First-principles data

orthorhombic La2HgPbSi2 in Imm2, no. 44 (+1.5% [100] uniaxial strain) was studied in PBEsol, where its volume per atom equals 25.4 Å3/atom. Within LDA, orthorhombic LiFeNO4 in Pnma, no. 62 (remark: not the ground state) is found to have a volume per atom of 8.7 Å3/atom. monoclinic LiMgMnF6 in C2/c, no. 15 was studied in PBE+U, where its volume per atom equals 11.1 Å3/atom. ScMn2F8 in I-42m was studied in PBE+U, where its volume per atom equals 12.0 Å3/atom. trigonal GaY2N3 in P3m1, no. 156 was studied in PET-OMAD-S (machine-learned potential), where its volume per atom equals 15.6 Å3/atom. Within PBE, orthorhombic Pd2NiBi in Pmma, no. 51 is found to have a volume per atom of 16.7 Å3/atom. Within LDA, PbSiGe2 in P-4m2 (-1.2% uniaxial strain along [100]) is found to have a volume per atom of 24.3 Å3/atom. Within PET-OMAD-S (machine-learned potential), monoclinic Ga3AlN4 in Pm, no. 6 (-0.75% (001) biaxial strain) is found to have a volume per atom of 11.0 Å3/atom.